[r²SCAN] Nb in Im-3m, In_Nb defect: relaxation volume in a 216-site supercell = 3.0 Å³, shortest defect–Nb distance = 2.95 angstrom, Bader charge on the In point-defect atom = -0.76 e
[HSE] wurtzite AlN in P63mc, K_Al defect, lowest-energy configuration for each charge state (remark: the spin is unsure; not checked against measurements): relaxation volume ΔV_rel of the 0 charge state = 15.6 Å³, formation energy sensitivity to equibiaxial tensile strain in the (001) plane for the defect with charge 0, ∂E_form/∂ε = -319 meV/%, strain derivative of the defect formation energy for uniaxial stress along [100] (tensile strain positive), charge state 0, minimum over defect orientations = -123 meV/%, dE_f/dε for uniaxial stress ∥ [100] (ε > 0 in tension, q = 0, max. over orientations) = -108 meV/%
[GGA-PBEsol] Co in Fm-3m, Ni on Co's site (remark: the same calculation in RPBE missed its lab check): defect relaxation volume = -0.1 Å³, formation energy sensitivity to equibiaxial tensile strain in the (111) plane, ∂E_form/∂ε = 2 meV/%, slope of defect formation energy vs. axial tensile strain, uniaxial stress in the [100] direction = 0 meV/%
[GGA-PBEsol] B2 NiAl in Pm-3m, Rh on Al's site (remark: not checked against measurements): defect relaxation volume = 1.1 Å³, formation energy sensitivity to equibiaxial tensile strain in the (001) plane, ∂E_form/∂ε = -8 meV/%, slope of defect formation energy vs. axial tensile strain, uniaxial stress in the [100] direction = -3 meV/%
[r²SCAN] TaN in P-62m, Cl_i defect, competing low-energy geometry, Cl_N plus the kicked-out N in an off-lattice position, Cl coordination: 5 Ta + 6 N, d(Cl–nearest ideal N site) = 0.16 Å (remark: rough, from a coarse k-mesh): defect relaxation volume = 16.9 Å³
[r²SCAN] θ-Al2O3, V_O defect, lowest-energy configuration for each charge state (remark: not checked against measurements): charge-state -1 relaxation volume, Fermi level pinned to the valence band edge = 1.2 Å³, trace of the relaxation volume tensor for q = -1, EF at the CBM = -6.0 Å³
[HSE] 3C-SiC in F-43m, B_C defect, lowest-energy configuration for each charge state (remark: the spin is unsure; not checked against measurements): charge-state +1 relaxation volume, Fermi level pinned to the valence band edge = 4.7 Å³, trace of the relaxation volume tensor for q = +1, EF at the CBM = 4.3 Å³, dΔE_f/dε for (001) in-plane biaxial strain (positive in tension), q = +1, εF = 0 at the VBM = -90 meV/%, rate of change of the formation energy with uniaxial-stress tensile strain along [110], q = +1, Fermi energy at the valence band edge, lowest value over orientations = -75 meV/%, maximum strain derivative of the defect formation energy over orientations, uniaxial tension along [110], charge state +1, Fermi level at the VBM = -19 meV/%
[r²SCAN] Al3Sc in Pm-3m, interstitial F, most stable site, F next to 3 Al and 1 Sc (remark: rough, from a coarse k-mesh): defect relaxation volume = 12.5 Å³
[r²SCAN] Al6Re in Cmcm, V_Al defect, Wyckoff position 8f, occupied by Al: relaxation volume in a 224-site supercell = -3.7 Å³, minimum distance between the vacant lattice site and Al = 2.31 angstrom
[r²SCAN] WSi2 in I4/mmm, F_Si defect: relaxation volume in a 225-site supercell = 1.9 Å³, shortest defect–W distance = 2.12 angstrom, Δr(F), displacement of the defect atom from the site centre = 0.55 angstrom, Bader charge on the F point-defect atom = -0.79 e
[HSE] zinc-blende GaAs in F-43m, V_Ga defect, lowest-energy configuration for each charge state: charge-state -2 relaxation volume, Fermi level pinned to the valence band edge = -13.1 Å³, trace of the relaxation volume tensor for q = -2, EF at the CBM = -50.6 Å³, dΔE_f/dε for (001) in-plane biaxial strain (positive in tension), q = -2, εF = 0 at the VBM = 68 meV/%, rate of change of the formation energy with uniaxial-stress tensile strain along [110], q = -2, Fermi energy at the valence band edge, lowest value over orientations = 14 meV/%, maximum strain derivative of the defect formation energy over orientations, uniaxial tension along [110], charge state -2, Fermi level at the VBM = 52 meV/%
[HSE] MgO in Fm-3m, N on O's site, in its lowest form at each charge (remark: not checked against measurements): relaxation volume ΔV_rel of the 0 charge state = 3.1 Å³
[r²SCAN] MoSi2 in I4/mmm, Co_Si defect: relaxation volume in a 225-site supercell = 1.3 Å³, shortest defect–Si distance = 2.50 angstrom, Δr(Co), displacement of the defect atom from the site centre = 0.15 angstrom, Bader charge on the Co point-defect atom = 0.07 e, μ_Co of the defect atom (local, > 0 if aligned with the cell moment) = 1.91 μ_B
[DD-r2SCAN] c-In2O3, Ca_In defect, lowest-energy configuration for each charge state (remark: not checked against measurements): charge-state -1 relaxation volume, Fermi level pinned to the valence band edge = 5.6 Å³, trace of the relaxation volume tensor for q = -1, EF at the CBM = -0.1 Å³, dΔE_f/dε for (001) in-plane biaxial strain (positive in tension), q = -1, εF = 0 at the VBM = -64 meV/%, rate of change of the formation energy with uniaxial-stress tensile strain along [110], q = -1, Fermi energy at the valence band edge, lowest value over orientations = -26 meV/%, maximum strain derivative of the defect formation energy over orientations, uniaxial tension along [110], charge state -1, Fermi level at the VBM = -18 meV/%
[GGA-PBEsol] fluorite-type CoSi2 in Fm-3m, Zr on Co's site next to a vacancy of Co, in the lowest form on its migration path (remark: a rival form or path lies close; not checked against measurements): defect relaxation volume = 11.5 Å³
[r²SCAN] zincite (ZnO), Sn_Zn defect, lowest-energy configuration for each charge state (remark: not checked against measurements): charge-state +2 relaxation volume, Fermi level pinned to the valence band edge = 12.9 Å³, trace of the relaxation volume tensor for q = +2, EF at the CBM = 16.2 Å³, dΔE_f/dε for (001) in-plane biaxial strain (positive in tension), q = +2, εF = 0 at the VBM = -168 meV/%, dE_f/dε (uniaxial stress ∥ [100], tensile ε > 0, q = +2, EF = E_VBM) = -44 meV/%
[DD-r2SCAN] ordered Hf0.5Zr0.5O2 in Pc, W_Hf–H_i pair, ordered alloy, ground-state structure in each charge state (remark: not checked against measurements): charge-state +1 relaxation volume, Fermi level pinned to the valence band edge = -0.8 Å³, trace of the relaxation volume tensor for q = +1, EF at the CBM = 1.4 Å³
[r²SCAN] c-Si, N_Si–N_Si pair, lowest-energy configuration for each charge state: relaxation volume ΔV_rel of the 0 charge state = -39.6 Å³, formation energy sensitivity to equibiaxial tensile strain in the (001) plane for the defect with charge 0, ∂E_form/∂ε = 303 meV/%, strain derivative of the defect formation energy for uniaxial stress along [110] (tensile strain positive), charge state 0, minimum over defect orientations = 27 meV/%, dE_f/dε for uniaxial stress ∥ [110] (ε > 0 in tension, q = 0, max. over orientations) = 257 meV/%
[HSE] c-BN, O_N–V_B pair, lowest-energy configuration for each charge state (remark: not checked against measurements): relaxation volume ΔV_rel of the 0 charge state = 0.7 Å³, formation energy sensitivity to equibiaxial tensile strain in the (001) plane for the defect with charge 0, ∂E_form/∂ε = -26 meV/%, strain derivative of the defect formation energy for uniaxial stress along [110] (tensile strain positive), charge state 0, minimum over defect orientations = -42 meV/%, dE_f/dε for uniaxial stress ∥ [110] (ε > 0 in tension, q = 0, max. over orientations) = 16 meV/%
[HSE] monoclinic ZrO2, In_i defect, most stable configuration on the diffusion path (remark: a rival form or path lies close; not checked against measurements): charge-state +3 relaxation volume, Fermi level pinned to the valence band edge = 15.4 Å³, trace of the relaxation volume tensor for q = +3, EF at the CBM = 13.6 Å³
[r²SCAN] Ru in P63/mmc, N_i defect: relaxation volume in a 216-site supercell = 8.3 Å³, shortest defect–Ru distance = 2.01 angstrom, Bader charge on the N point-defect atom = -1.13 e
[DD-r2SCAN] wurtzite GaN in P63mc, interstitial F next to interstitial F, in its lowest form at each charge (remark: not checked against measurements): charge-state -2 relaxation volume, Fermi level pinned to the valence band edge = 17.1 Å³, trace of the relaxation volume tensor for q = -2, EF at the CBM = 5.0 Å³, dΔE_f/dε for (001) in-plane biaxial strain (positive in tension), q = -2, εF = 0 at the VBM = -170 meV/%, rate of change of the formation energy with uniaxial-stress tensile strain along [100], q = -2, Fermi energy at the valence band edge, lowest value over orientations = -64 meV/%, maximum strain derivative of the defect formation energy over orientations, uniaxial tension along [100], charge state -2, Fermi level at the VBM = -43 meV/%
[HSE] sphalerite ZnTe, H_i–H_i pair, lowest-energy configuration for each charge state (remark: not checked against measurements): relaxation volume ΔV_rel of the 0 charge state = 6.2 Å³, (dE_f/dε_∥)_min over orientations, (001) biaxial strain, tension positive, q = 0 = -22 meV/%, biaxial strain coefficient of the defect formation energy ((001) plane, tensile positive), highest value over all orientations, charge state 0 = -15 meV/%, strain derivative of the defect formation energy for uniaxial stress along [110] (tensile strain positive), charge state 0, minimum over defect orientations = -11 meV/%, dE_f/dε for uniaxial stress ∥ [110] (ε > 0 in tension, q = 0, max. over orientations) = -7 meV/%
[HSE] cassiterite (SnO2), N_O–V_O pair, lowest-energy configuration for each charge state (remark: not checked against measurements): charge-state +2 relaxation volume, Fermi level pinned to the valence band edge = 4.0 Å³, trace of the relaxation volume tensor for q = +2, EF at the CBM = 21.6 Å³